Compound & Space group & Case & Theory & Remark & Result \\
\hline
L21 TiPd$_2$In & - & (110) surface plane, slab thickness = 4.5 Å & r2SCAN+rVV10+SOC & - & work function Φ 4.35 eV \\
Cu$_4$InSn$_2$Bi & Pmm2 & - & MACE-MPA-0 (machine-learned potential) & - & atomic volume 19.9 Å³ per atom \\
Zn2ZrTiSn2O10 & Cm & - & PBEsol & - & atomic volume 12.8 Å³ per atom \\
Rh3Ga4 & R-3m & Ir substituting for Rh (14-fold site), 1 in 12 & LDA & - & near-Fermi-level density of states (DOS, window half-width ≈ 0.4 eV) 0.453 states/eV per atom \\
BaPdCuSi & R3m & - & mTASK & - & near-Fermi-level density of states (DOS, window half-width ≈ 0.4 eV) 0.337 states/eV per atom \\
Sc2Zn2O5 & P-3m1 & (10-10) surface, 5.5 Å film & HISS & - & calculated band gap E$_g$ 4.12 eV \\
Ba4Mg2RhCu & P-6m2 & - & PBEsol & - & near-Fermi-level density of states (DOS, window half-width ≈ 0.4 eV) 0.876 states/eV per atom \\
MnCoGa & I4mm & (100) surface plane, slab thickness = 5.9 Å & HSE06 & doubtful: it includes the strain energy of another functional's geometry & surface energy per unit area 1.77 J m-2 \\
AuBiTe3 & Cmc21 & - & HSE06 & - & formation energy -0.10 eV/atom \\
Ti5Ru4Al & P4/mmm & neutral H interstitial, 40-atom cell, from the pure elements & r2SCAN & - & defect formation enthalpy ΔH$_f$ 0.35 eV \\
HfZr2MoC4 & R3m & - & r2SCAN+SOC & - & near-Fermi-level density of states (DOS, window half-width ≈ 0.2 eV) 0.221 states/eV per atom \\
MgSn$_3$ & I4/mmm & Bi-on-Sn substitution (BiSn) (site 2 of 2), on 1 of 24 sublattice sites & r2SCAN & - & near-Fermi-level density of states (DOS, window half-width ≈ 0.4 eV) 0.473 states/eV per atom \\
SrHgO$_2$ & R$\bar{3}$m & neutral Sr monovacancy (VSr), cell size N$_{atoms}$ = 28 & PBEsol & - & total spin magnetic moment of the cell 2 Bohr magnetons; largest on-site spin moment 0.149 Bohr magnetons \\
CaGa$_2$SiN$_4$ & I$\bar{4}$2m & (100) surface plane, slab thickness = 7.4 Å & r2SCAN & - & E$_{vac}$ − E$_{CBM}$ 5.03 eV \\
VPt$_3$S$_8$ & P$\bar{3}$m1 & - & r2SCAN+rVV10 & - & near-Fermi-level density of states (DOS, window half-width ≈ 0.4 eV) 0.262 states/eV per atom; degree of spin polarisation around E$_F$ 68.60 %; largest on-site spin moment 1.373 Bohr magnetons \\
TiTaRu6 & P4/mmm & Ni substituting for Ru (next to 8 Ru and 4 Ti), 1 in 24 & SevenNet-0 (machine-learned potential) & - & substitution energy E$_{sub}$ -0.08 eV \\
Ru$_4$NiAl$_4$Ge & Cm & - & r2SCAN & - & formation energy -0.69 eV/atom \\
In$_2$GaP$_2$As & Pm & neutral P monovacancy (VP) (site 2 of 4), 24-atom host supercell, chemical potentials taken from the elemental phases & r2SCAN & - & defect formation enthalpy ΔH$_f$ 2.84 eV \\
Nb$_3$Ga$_2$C & P4$_1$32 & (001) surface plane, slab thickness = 5.3 Å & r2SCAN & - & surface energy per unit area 2.50 J m-2 \\
CoNi$_7$ & P$\bar{6}$m2 & - & PBEsol & - & lattice parameter along the a axis 4.902 Å; c-axis lattice parameter 4.005 Å \\
ordered ScP$_{0.5}$As$_{0.5}$ & R$\bar{3}$m & (11$\bar{2}$0) surface plane, slab thickness = 5.6 Å & HISS & - & work function Φ 4.27 eV \\
Au$_3$Ag$_2$In$_2$ & P$\bar{1}$ & - & r2SCAN & - & formation energy -0.12 eV/atom \\
PbSnSSe & Cm & (010) surface plane, slab thickness = 6.3 Å & PBEsol & - & E$_{vac}$ − E$_{CBM}$ 4.03 eV \\
Si2GeN4 & P21/m & (010) surface, 7.4 Å film & HSE06 & - & ionization potential 6.60 eV \\